crystal; space group; functional; remark; result
Ti2LaKO6; Imm2, no. 44; r2SCAN+D3(BJ); -; mean atomic volume 11.8 Å3/atom
Hf2ZrN2; R-3m; r2SCAN+rVV10; -; mean atomic volume 13.9 Å3/atom
ScPOTeSe2; P1; SevenNet-l3i5 (machine-learned potential); -; mean atomic volume 27.7 Å3/atom
Ge11C; P3m1, no. 156; r2SCAN+SOC; -; mean atomic volume 21.0 Å3/atom
InZn3O4; I-42m, no. 121; DFT-HSE06; -; density of states within about 0.2 eV of the Fermi energy 0.115 states/eV per atom
InY3O; Pm-3m, no. 221; PET-OMAD-S (machine-learned potential); without LO-TO splitting; highest Γ-point phonon frequency 424 1/cm
MgRuIn; Pmmm; DFT-PBEsol; -; bulk elastic modulus 95 GPa
AlGa2NP2; I-4m2, no. 119; rSCAN; -; enthalpy of formation -0.44 eV/atom
Na2SiP2; Ibam, no. 72; DFT-r2SCAN; -; mean atomic volume 21.8 Å3/atom
TaHf2Mo3Al2; C2; DFT-r2SCAN; -; density of states within about 0.2 eV of the Fermi energy 1.023 states/eV per atom
VTiN; P4/nmm, no. 129; DFT-r2SCAN; -; "a-axis lattice constant 3.038 Å; c 7.135 Å; density 5.689 g/cm³; average nearest-neighbor distance 1.986 Å"
WMo2Nb; Ama2, no. 40; AM05; -; density of states within about 0.4 eV of the Fermi energy 0.747 states/eV per atom
Cd2Ir3Zr2; R-3m, no. 166; PET-OMat-S (machine-learned potential); -; mean atomic volume 19.3 Å3/atom
Mg3Cd3S4Te2; P3m1; DFT-PBEsol; -; calculated band gap 0.41 eV
Ga7PAs4Sb2; R3m, no. 160; DFT-r2SCAN; -; mean atomic volume 24.1 Å3/atom
LuSi2NbO8; I-4m2, no. 119; PET-OMat-S (machine-learned potential); -; "VRH shear modulus G 94.71 GPa; Young's modulus E in the Hill approximation 245.2 GPa; c11 366.4 GPa; c12 56.43 GPa; c13 131.2 GPa; c33 450.1 GPa"